| compound | symmetry | case | method | remark | result |
|---|---|---|---|---|---|
| ZB indium monophosphide | - | In-site Cu ($\mathrm{Cu_{In}}$), q = -2 | r2SCAN | - | mean Bader charge per atom for 4 P atoms lying 2.3 Å from the defect center -0.74 e; mean Bader charge per atom for 11 In atoms lying 4.1 Å from the defect center 0.82 e |
| hafnium(IV) silicate (HfSiO$_4$) | I4$_1$/amd, #141 | complex formed by Hf-site Ti and Si-site P ($\mathrm{Ti_{Hf}}$–$\mathrm{P_{Si}}$), charge +1, atom: P with 4 O at 1.53 to 1.55 Å, part of the defect | r2SCAN | - | QTAIM atomic charge of P in the ground state 3.75 e |
| P_i in amorphous ZrB$_2$ | - | relaxed from the largest voids, site-averaged | r2SCAN | a learned potential made the glass | Bader charge of P at the saddle point of the lowest-barrier hop -1.12 e; atoms-in-molecules (AIM) volume of P at the saddle of the easiest diffusion jump 18.1 Å^3; local magnetic moment of P at the transition state of the lowest-barrier jump 0 μB; distance between P and the closest neighboring atom at the saddle point of the lowest-barrier jump 1.89 Å |
| 4H-carborundum | P6$_3$mc, #186 | complex formed by Si-site P and Si-site Ga ($\mathrm{P_{Si}}$–$\mathrm{Ga_{Si}}$), 4H polytype, charge 0, on the Si site with 4 C at 1.89 to 1.90 Å and the Si site with 4 C at 1.88 to 1.89 Å, atom: P with 4 C at 1.78 to 1.83 Å, part of the defect | r2SCAN | - | QTAIM atomic charge of P in the ground state 2.42 e |